ordered ScSi$_{0.5}$Ge$_{0.5}$ in Amm2, +1.12% shear strain between [010] and [001]
functional: HSE06
density of states within about 0.2 eV of the Fermi energy: 0.390 states/eV per atom
avg. Fermi velocity v$_{F}$: 5.744 10⁵ m/s
strain energy per atom: 0.413 meV per atom
shearing stress: 0.649 GPa

Sr$_{2}$IrGe in R3m
functional: SevenNet-0 (machine-learned potential)
lowest Γ-point phonon frequency excluding acoustic modes (imaginary reported as negative): 52.53 1/cm

AuSn in P2$_{1}$/m
functional: PBEsol
lattice parameter a: 4.331 Å
lattice parameter b: 3.669 Å
c-axis lattice parameter: 5.571 Å
mass density: 12.20 g/cm^3
⟨d$_{NN}$⟩: 2.799 Å
conventional-cell β: 104.0 degrees
measured: AuSn (δ, NiAs type, P63/mmc): density 11.74 g/cm³

La$_{2}$Zn$_{2}$AsSbO$_{2}$ in P4mm, +0.8% biaxial strain in the (001) plane
functional: HSE06
theoretical bandgap: 0.85 eV

LaIr$_{2}$Al$_{2}$B in P4/mmm
functional: PBEsol
remark: without LO-TO splitting
top zone-centre optical mode: 622 1/cm

L12 CrPd$_{3}$
functional: HSEsol
remark: not the ground state
theoretical bandgap: 0.00 eV

SnWMoS6 in Cm, +2% uniaxial strain along [010]
functional: HSE06+D3(BJ)
theoretical minimum vertical band gap: 1.018 eV

BiSb$_{3}$Se$_{4}$Te$_{2}$ in R3m
functional: HSE06
theoretical minimum vertical band gap: 0.799 eV
m$_{h}$* (harmonic average over directions): 0.289 m_e

LiAg$_{4}$H$_{5}$ in I4/m, on the lattice of LiAg4F5
functional: SevenNet-l3i5 (machine-learned potential)
remark: doubtful
lowest Γ-point phonon frequency excluding acoustic modes (imaginary reported as negative): -863.9 1/cm

Sn$_{2}$CGe in Fmm2
functional: PBEsol
lowest Γ-point phonon frequency excluding acoustic modes (imaginary reported as negative): 53.91 1/cm

NbRhAg$_{2}$ in P4/mmm, on the lattice of NbRhCo2
functional: PET-OMAD-S (machine-learned potential)
elastic stiffness c44: 257.0 GPa
ν$_{VRH}$: 0.398
longitudinal sound velocity v$_{l}$ (polycrystalline): 7.030 km s⁻¹
isotropic aggregate V$_{S}$: 2.895 km s⁻¹
θ$_{D}$ from elastic constants: 420.2 K

La2AuZn in Pm
functional: WC
density of states within about 0.2 eV of the Fermi energy: 1.119 states/eV per atom
avg. Fermi velocity v$_{F}$: 2.494 10⁵ m/s